* wurtzite GaN (space group P63mc), Mn on Ga's site next to Zn on Ga's site, charge -1, spin 2, about Cs symmetry, nucleus: Mn with 4 N at 1.89 to 2.01 Å, part of the defect and with the most spin: DD-PBE0 on HSE06 geometries (remark: not checked against measurements; the sign means little, as η is near 1) e²Qq/h (⁵⁵Mn) 43.2 MHz
* MgO (space group Fm-3m), Mn on Mg's site, charge 0, spin 5/2, about Oh symmetry, nucleus: Mn with 6 O at 2.16 Å, part of the defect and with the most spin: DD-PBE0 on HSE06 geometries (remark: not checked against measurements) e²Qq/h (⁵⁵Mn) 0.00 MHz